Computed values

We ran rev-vdW-DF2 on GeSb2Se2Te2 (space group R3m) and found that its unit-cell parameter a is 4.163 Å, its unit cell dimension c is 39.97 Å, its volumetric mass density is 6.056 g cm⁻³, its average nearest-neighbor distance is 2.901 Å and its average layer spacing d_avg is 13.32 Å.

When an Ag substitutional on Pt (site 3 of 4) in ordered PtSi0.25Ge0.75 (space group Pm) (dopant: Ag, 12.5%) is calculated with r²SCAN, the unit-cell parameter a is 5.820 Å, the cell parameter along the b axis is 3.681 Å, the unit cell dimension c is 6.113 Å, the ⟨dNN⟩ (dopant site, 10-fold coordination) is 2.763 Å and the relative change in volume per atom is 1.614 %.

When W5S6Se4 (space group Cm) is calculated with PBE+D3(BJ), the unit-cell parameter a is 12.57 Å, the cell parameter along the b axis is 3.209 Å, the unit cell dimension c is 14.45 Å, the volumetric mass density is 8.547 g cm⁻³, the average nearest-neighbor distance is 2.437 Å and the conventional unit cell angle β is 107.9 °.

We ran PBEsol on a S substitutional on N (next to 1 Ga and 3 In) in In2GaN3 (space group P6_3mc) (1 in every 18 substituted) and found that its unit-cell parameter a is 3.446 Å, its unit cell dimension c is 17.00 Å, its ⟨dNN⟩ (dopant site, 4-fold coordination) is 2.422 Å and its relative change in volume per atom is 3.263 %.

We ran PBE on TiVO4 (space group Cmmm) and found that its unit-cell parameter a is 6.513 Å, its cell parameter along the b axis is 6.573 Å, its unit cell dimension c is 2.901 Å, its volumetric mass density is 4.353 g cm⁻³, its average nearest-neighbor distance is 1.934 Å and its minimum interatomic distance is 1.925 Å.

We ran PBE+D3(BJ) on kochkarite (PbBi4Te7) and found that its unit-cell parameter a is 4.412 Å and its unit cell dimension c is 23.78 Å. Experiment gives it a = 4.42 Å (GeSb4Te7 type, trigonal).

When ordered PbSe0.5Te0.5 (space group R-3m) is calculated with PBEsol, the unit-cell parameter a is 4.436 Å and the unit cell dimension c is 21.69 Å.

When Hf substituting for Ti in FeB-type TiSi (space group Pnma) (25% Hf) is calculated with PBEsol, the unit-cell parameter a is 6.566 Å, the cell parameter along the b axis is 3.654 Å, the unit cell dimension c is 5.035 Å, the ⟨dNN⟩ (dopant site, 7-fold coordination) is 2.681 Å and the relative change in volume per atom is 4.086 %.